{"formula": "GaB2F7", "sg": "P1", "xc": "HSE", "calculated band gap E_g [eV]": 6.61}
{"formula": "Cu2Li2Te3Tl", "sg": "No. 115", "xc": "r²SCAN", "net spin moment [μB/atom]": 0.00}
{"formula": "AgInS2", "sg": "R-3m", "xc": "HSE", "net spin moment [μB/atom]": 0.00}
{"formula": "Ag2TaSbO6", "sg": "R-3", "case": "temperature: 300", "xc": "Boltzmann equation in PET-MAD, on a structure that the potential relaxed and DFT didn't", "coherence (tunnelling) conductivity normalised to total κ_L at 300 K (BTE, MLIP force constants) [%]": 5, "MLIP-BTE ratio of four-phonon to total scattering for heat-conducting modes at T = 300 K [%]": 9, "phonon mean free path at which the normalized cumulative κ_L reaches 0.5 (BTE with an MLFF, T = 300 K) [nm]": 16.9}
{"formula": "BaO", "sg": "No. 129", "xc": "HSE", "net spin moment [μB/atom]": 0.00}
{"formula": "CaGe2Li2", "sg": "No. 139", "xc": "GGA-PBE", "net spin moment [μB/atom]": 0.00}
{"formula": "S2Sn", "sg": "No. 7", "xc": "HSE06+D3", "atomic volume [Å3/atom]": 22.3}
{"formula": "Ca2Cd5Si", "sg": "No. 123", "case": "wavelength: 532, thickness: 10", "xc": "PBEsol, for the best-conducting or the mean polarisation", "lowest plasmon energy (best-conducting or mean polarization) [eV]": 10.69}
{"formula": "β-Ga2Se3", "sg": "No. 9", "xc": "r²SCAN", "remark": "without LO-TO splitting", "highest optical phonon frequency at Γ [cm^-1]": 284}
{"formula": "Ir7Y9", "sg": "No. 148", "xc": "r²SCAN", "ΔE_f [eV atom⁻¹]": -0.85}
{"formula": "Hg2LiMg", "sg": "No. 123", "xc": "r²SCAN", "atomic volume [Å3/atom]": 19.2}
{"formula": "Al3BeScZr", "sg": "No. 166", "xc": "r²SCAN", "ρ [g/cm3]": 3.75, "energy relative to competing phases [meV per atom]": 34, "atomization energy per atom [eV atom⁻¹]": 4.52, "DOS at E_F [per eV per atom]": 0.65}
{"formula": "TlNbOCl4", "sg": "C2", "xc": "r2SCAN+rVV10, averaged at 300 K", "average effective mass of holes [mₑ]": 0.83}
{"formula": "Br3CdRb", "sg": "No. 62", "observed": "density 4.68 g/cm³ (NH4CdCl3 type)", "xc": "r2SCAN+rVV10", "ρ [g/cm3]": 4.73, "energy relative to competing phases [meV per atom]": -24, "atomization energy per atom [eV atom⁻¹]": 2.78}
{"formula": "F4LiOTa", "sg": "No. 62", "xc": "r²SCAN", "ρ [g/cm3]": 3.84, "energy relative to competing phases [meV per atom]": 4, "atomization energy per atom [eV atom⁻¹]": 5.66}
{"formula": "AgGeITe", "sg": "No. 31", "xc": "r2SCAN+D4", "atomic volume [Å3/atom]": 31.0}